[r²SCAN-D4//ωB97X-D3(BJ)] gas-phase reaction e + PH(SiH3) → P(SiH3)⁺ + H + 2e with rearrangement of the fragment ion (remark: not checked against measurements): thermochemical threshold energy at 0 K = 11.31 eV
[PBEsol] single Mo adatom on Ir-substituted Cu(111) (Ir in 1/4 of the top layer) (remark: not checked against measurements; the adatom is metastable, as it's lower once it enters or rearranges the surface; it may sink or react before it hops; the added element's arrangement is assumed): hopping diffusion barrier in the easiest direction = 0.569 eV, barrier for exchange with a surface atom = 1.000 eV
[r2SCAN] O-covered bcc W(100) (3.7 O/nm², random deposition followed by annealing), averaged over 2 configurations, surface cell area 161 Å² (remark: not checked against measurements; the bare face reconstructs in this cell): fraction of reflected electrons that keep their in-plane wavevector = 0.48, fraction of electrons reflected into another band = 0.39
[transition-state theory on r²SCAN+rVV10] amorphous Al2O3 with 7.2×10¹⁴ OH/cm², reaction O-H* + Hf(NMe2)4 → O-Hf(NMe2)3* + HNMe2 (Hf(NMe2)4 = tetrakis(dimethylamido)hafnium) at a full inhibitor layer of butylphosphonic acid (bound by BuPO3H2 + OH* → PC4H10O3* + H2O; 5.4 per nm²), less one molecule per cell,, 10 Pa gas pressure, 1.11 nm² cell (remark: not checked against measurements; from a constrained structure, not a true saddle; one patch of a glass that a learned potential made; the reference layer relaxed to a lower form; the slab has a lower form; with estimated vibrations): log10 of the prefactor of the reaction from the adsorbed state in s⁻¹ (250 °C) = 9.9, log10 of the rate constant of the reaction from the adsorbed state in s⁻¹ (250 °C) = -44.1
[r²SCAN+rVV10] freestanding Hf0.5Zr0.5O2 membrane with (100) faces and 6 cation layers, derived from the monoclinic P21/c polymorph, layered Hf/Zr ordering, 2 adsorbed NH3 per face, 27 Å² surface cell (remark: not checked against measurements): mean cation Bader charge in cation layer 1 (counted from the surface, mean of both faces) = 2.60 e, mean cation Bader charge in cation layer 2 (counted from the surface, mean of both faces) = 2.66 e, mean cation Bader charge in cation layer 3 (counted from the surface, mean of both faces) = 2.66 e
[optB88-vdW//r²SCAN+rVV10] amorphous MoO3 with 4.1 OH per nm² (a model of molybdenum's native oxide), reaction O-H* + Hf(OtBu)4 → O-Hf(OtBu)3* + tBuOH (Hf(OtBu)4 = tetrakis(tert-butoxo)hafnium), 1.46 nm² cell (remark: not checked against measurements; one patch of a glass that a learned potential made): reaction energy (from the separated reactants to the adsorbed products) = -2.19 eV
[TASK on r²SCAN geometries] Bi-doped Si (Fd-3m, 7.7×10²⁰ cm⁻³, 1.56 at.% substitutional Bi), periodically repeated neutral dopants, lattice constants fixed at the undoped r2SCAN values, no SOC (remark: not checked against measurements): number of free electrons per dopant = 1
[r2SCAN] interstitial O in amorphous In-Ga oxide (In:Ga = 1:5), at a site where it rests at charge 0 as a peroxide ion, with O bonded to Ga at 1.97 Å, Ga at 2.01 Å, and O bonded to Ga at 1.92 Å, Ga at 2.02 Å (remark: a learned potential made the glass; not checked against measurements, and a related check on crystals missed; a single hole may be bound too weakly; one site in one model): transition level below conduction band (0/-1) = 0.65 eV, transition level below conduction band (-1/-2) = 1.49 eV, transition level above valence band (0/-1) = 1.26 eV, transition level above valence band (-1/-2) = 0.43 eV
[r²SCAN+rVV10] bare a-HfO2 slab, ligand transfer O* + SF4 → O-SF3* + F*, which hands F to a top Hf atom (originally bonded to 5 O), simulation cell with a 1.19 nm² cross-section parallel to the surface (remark: not checked against measurements; one patch of a glass that a learned potential made): reaction energy (from the separated reactants to the product) = -2.76 eV
[HSE06+rVV10 on r²SCAN+rVV10 geometries] one calcium atom on an unsupported 1H-WS2 monolayer with a pair of sulfur vacancies stacked directly above one another in the two faces (remark: the same calculation in r2SCAN+rVV10 missed its lab check): binding energy (at its deepest site, against the free atom, positive if bound) = 3.28 eV, energy relative to the free atom (at the transition state for passing through) = 3.86 eV, energy relative to an adatom on the pristine sheet (at its deepest site) = -2.32 eV, energy relative to an adatom on the pristine sheet (at the transition state for passing through) = 4.82 eV
[LDA] 8-formula-unit perovskite CaTiO3 cell containing 1 Mg and 2 Ta in place of Ti atoms, lowest-energy config. found, stress = 0, SG P1, pseudocubic a ≤ b ≤ c (remark: not checked against measurements; the cell is polar, so this may be a frozen ferroelectric's response; includes local shifts around the defects): ionic polarization from formal charges = 3.6 μC/cm²
[r2SCAN] copper dialuminide [I4/mcm, #140], interstitial Br (Br_i) diffusion, highest-lying saddle configuration for diffusion in 3D, bromine neighboured by 4 Al and 4 Cu, host aluminum dislodged from lattice sites (remark: rough, from a coarse k-mesh): relaxation volume = 40.0 Å³
[harmonic transition-state theory on RPBE//rev-vdW-DF2] the reaction MoF6* + Si* → MoF5* + SiF* on Mo(110) (remark: only an estimate, as no saddle converged; further bonds break past the saddle): log10 of the backward rate constant in s⁻¹ (300 °C, per site at unit coverages) = -7.9
[rev-vdW-DF2//r²SCAN+rVV10] methyl-functionalized amorphous SiO2 (model of SiOCH) with 2.8 Si-CH3/nm² and 1.4 OH/nm², reaction OH* + MeSH → SMe* + H2O (MeSH = methanethiol), cell footprint 1.45 nm² (remark: not checked against measurements; one patch of a glass that a learned potential made; the slab may have a lower form): reaction energy (from the separated reactants to the adsorbed products) = 0.11 eV, reaction energy (from the separated reactants to the separated products) = 0.39 eV, desorption energy of the gaseous product = 0.28 eV
[HSE06 on r²SCAN+rVV10 geometries] bilayer WSi2N4 in the parallel AbBcBbA BcCaCcB configuration, anion positions in capital letters, lowest atomic plane first (remark: not checked against measurements): valence band maximum relative to the vacuum above (at Γ) = -5.420 eV, share of the valence band maximum on layer 1 from the bottom = 92 %, share of the valence band maximum on layer 2 from the bottom = 8 %, conduction band minimum relative to the vacuum above (at K) = -2.824 eV, share of the conduction band minimum on layer 1 from the bottom = 0.00 %, share of the conduction band minimum on layer 2 from the bottom = 100 %
[r²SCAN+rVV10//rev-vdW-DF2] CH2CH adsorbed on Ni(111) (remark: the same calculation in rev-vdW-DF2 missed its lab check): formation energy (against CH4(g) and H2(g)) = 1.97 eV
[r²SCAN+rVV10] Sc-doped wurtzite AlN with Sc on 33.3% of cation sites, (0001) film, +3% biaxial strain, one Al32Sc16N48 SQS, single-domain (remark: not checked against measurements; functionals disagree widely): piezoelectric constant d33,f of a clamped film (along its normal) = 26.72 pm/V
[PBEsol ΔSCF on r²SCAN+rVV10 geometries] clean RuAl(110) surface, surface Ru atom (bonded to H, 6 Al and 4 Ru; level with the adsorbate-free surface's top heavy atom) beside intact adsorbed SiH3(NiPr2), adsorption density 1.00 nm⁻² (remark: its lab check passed, but had no case like this; its calibration, in a metal, may not carry over; at best metastable, as a reacted form is lower): core-level Ru 3d5/2 binding energy (from the Fermi level, calibrated to one measured line) = 278.65 eV
[r²SCAN+rVV10] perovskite cell of 4 SrTiO3 units with 1 of its titanium atoms replaced by hafnium, (001) layer lattice-matched to SrVO3 by in-plane strain, P4 symmetry (remark: not checked against measurements; for one orientation of the dopants): largest displacement of O from its ideal site = 0.45 Å
[RPBE//rev-vdW-DF2] reaction of adsorbed H2 with adsorbed Cl to give adsorbed HCl and adsorbed H on the (110) surface of NiAl terminated by both Al and Ni (remark: not checked against measurements): reaction energy (each species adsorbed separately) = 0.39 eV
[rev-vdW-DF2] reaction cyclo[C(CH2CH3)CH2CH2CHCH]* → EtCpH* + H* on Ni-terminated δ-Ni2Si(100) (axes b < a < c), EtCpH: 1-ethylcyclopentadiene (remark: not checked against measurements): reaction energy (each species adsorbed separately) = -0.28 eV
[harmonic transition-state theory on r²SCAN+rVV10//rev-vdW-DF2] elementary step SiF3CH3* → SiF2CH3* + F* on the Ru/Si-terminated (110) surface of RuSi in the CsCl structure type (remark: the same calculation in rev-vdW-DF2 missed its lab check on barriers): log10 of the forward rate constant in s⁻¹ (200 °C) = -0.3, log10 of the forward rate constant in s⁻¹ (300 °C) = 1.8, log10 of the forward rate constant in s⁻¹ (400 °C) = 3.3, log10 of the backward rate constant in s⁻¹ (300 °C, per site at unit coverages) = 2.8, log10 of the reaction probability per collision from the gas (300 °C) = -10.8
[r2SCAN] alpha-MgPd3 [I4/mmm, #139], r2SCAN-optimized geometry: product ρλ of resistivity and mean free path (constant mean free path, along a) = 11.1 ×10⁻¹⁶ Ω m², product ρλ of resistivity and mean free path (constant mean free path, along c) = 20.3 ×10⁻¹⁶ Ω m², product ρλ of resistivity and mean free path (constant mean free path, from the conductivity's mean over directions) = 13.1 ×10⁻¹⁶ Ω m²
[ωB97M-V//ωB97X-D3(BJ)] gas-phase dissociation Ta(allyl)Cl4⁺ (rearranged) → Ta(allyl)Cl3⁺ + Cl (remark: not checked against measurements): dissociation energy at 0 K = 1.92 eV